DFT results

At the DFT-r2SCAN level, AgCu₂AuSn₂ (space group I4mm) shows an average volume per atom of 18.2 Å3/atom.
According to DFT-PBEsol, Y₂C electride (space group R3̄m) has a formation energy from the elements of -0.33 eV/atom.